Calculated properties

Within TPSS, InSbS3 in R3m, No. 160 is found to have a mean electron effective mass of 0.26 m_e.

Within r²SCAN, HfTiNbN3 in P-3m1 (P-3m1 order with 0% unlike pairs) is found to have a density of 9.414 g/cm³, a mean distance to the nearest neighbour of 2.179 Å, a lattice constant a of 3.112 Å and a lattice constant c of 15.19 Å.

PdNi2Sn in Fm-3m, No. 225 was studied in SevenNet-l3i5 (machine-learned potential), where its lowest optical phonon at the zone centre (negative if imaginary) equals 132.4 cm⁻¹.

Within GGA-PBEsol, W2MoO9 in P-3m1, No. 164 (uniaxial strain ∥ [0001]: -1.5%) is found to have an energy relative to the unstrained cell of 1.831 meV/atom and a uniaxial stress, positive in tension of -2.738 GPa.

SrPtSb in P-6m2 (-0.75% biaxial strain in the (0001) plane) was studied in GGA-PBE, where its density of states within about 0.2 eV of the Fermi level equals 0.509 states/eV per atom, its mean Fermi velocity equals 6.012 10⁵ m/s, its energy relative to the unstrained cell equals 1.813 meV/atom and its mean in-plane stress, positive in tension equals -1.396 GPa.

Ge2Sn in P3m1, No. 156 was studied in GGA-PBE, where its density equals 5.219 g/cm³, its mean distance to the nearest neighbour equals 2.591 Å, its lattice constant a equals 4.292 Å, its lattice constant c equals 10.53 Å and its mean distance from the Sn site to its 4 nearest neighbours equals 2.661 Å.

Within LAK, CoNiAu2Sn4 in P2/m, No. 10 (+2% isotropic strain within the (100) plane) is found to have a density of states within about 0.2 eV of the Fermi level of 0.450 states/eV per atom.

Within DFT-LDA, Ni3Pd in Fm-3m, No. 225 (at 2.5 GPa) is found to have a density of states within about 0.2 eV of the Fermi level of 1.842 states/eV per atom, a mean Fermi velocity of 2.142 10⁵ m/s, a spin polarisation near the Fermi level of -50.45 % and a largest spin moment on one atom of 0.567 μB.